Calculated properties

According to HSE06 on r2SCAN+rVV10 geometries, a superlattice of alternating (110) layers of rock-salt MgO and BeO (5 and 1 cation planes in turn, stress-free) (remark: not checked against measurements) has a total energy referenced to 0.833 NaCl-type MgO plus 0.167 wurtzite-type BeO of 168.1 meV per formula unit.